1. Rb2ErCl5 (space group Pnma): HSE06 (remark: 4f levels left out) theoretical band gap 6.2 eV
2. Au2Cr3Hf4Si3O24 (space group P1): HSE06 theoretical band gap 1.5 eV